Simulation summary

Formula & Case & Theory & Perpendicular height of hydrogen measured from the outermost atoms of the clean surface [angstrom] & Shortest H–Si distance [angstrom] & QTAIM charge of H [e] \\
\hline
adatom of hydrogen on the ZrSi2(021) surface terminated by silicon atoms & axes c < a < b, 1.6 H atoms/nm², most stable site & rev-vdW-DF2 & 0.53 & 1.56 & -0.61 \\